Calculated properties

[rev-vdW-DF2] TiF4 adsorbate on the Al termination of Al3Ti(110) with an existing C2H5 adlayer (5.7 C2H5 nm⁻²), slab area 1.4 × 10⁻¹⁴ cm² per cell (remark: the surface itself rearranges; the layer rearranges into a higher form than its reference, and a lower one may exist; an adsorbed state may be short-lived): change in work function due to adsorption = -0.09 eV, top harmonic vibrational frequency of the adsorbed species = 509 cm^-1
[r²SCAN+rVV10] RuO4/Al(111), clean surface, molecularly adsorbed at 0.91 per nm² (remark: at best metastable, as a reacted form is lower in r2SCAN+rVV10): adsorbate-induced work function change = 0.85 eV, absolute Hirshfeld spin moment of the adsorbate = 0.84 Bohr magnetons